When ScAgNiGa [#164] is calculated with PET-OMat-S (machine-learned potential) (remark: without LO-TO splitting), the top zone-centre optical mode is 241 cm^-1.
When Na4K2I5Cl [#12] (sheared by +3.6% between the [010] and [001] axes) is calculated with r2SCAN meta-GGA, the conduction-band effective mass is 0.33 m₀.
When Ba8Sn3GeP8 [P1] (-2.4% biaxial strain in the (001) plane, other dimensions held) is calculated with r2SCAN meta-GGA, the conduction-band effective mass is 0.52 m₀.
When Ti2TaSn [#131] is calculated with HSE06 hybrid DFT, the average volume per atom is 18 Å³ per atom.
We ran HSE06 hybrid DFT on a two-dimensional crystal of CrOCl (uniaxial strain of -1% in the sheet plane, transverse to the shortest primitive vector) and found that its CBM depth below vacuum is 4.2 eV.
We ran r2SCAN+D3(BJ) on S [#63] and found that its conduction-band effective mass is 0.31 m₀.
When MgCdCu3Al [#186] is calculated with PBEsol+D3, the density of states N(E) averaged over approximately E_F ± 0.4 eV is 0.203 states/eV per atom.
We ran SevenNet-0 (machine-learned potential) on NbMoB2 [Amm2] and found that its wavenumber of the lowest-lying optical phonon at the Brillouin zone centre (negative if imaginary) is 151.8 cm^-1.
We ran r2SCAN-L on WHfTe4 [Cm] (remark: doubtful: it includes the strain energy of another functional's geometry) and found that its E_form is -0.3 eV per atom.
When Sr2PbS3 [#71] is calculated with DFT (PBEsol), the bulk elastic modulus is 56 GPa.
We ran DFT (PBEsol) on CdZn2Bi2 [#164] and found that its bulk elastic modulus is 49 GPa.
When Fe7Ni3 [#12] is calculated with r2SCAN meta-GGA, the density of states N(E) averaged over approximately E_F ± 0.2 eV is 0.745 states/eV per atom, the DOS spin polarization near E_F is -67.08 % and the max. atomic spin moment m_s is 2.792 μ_B.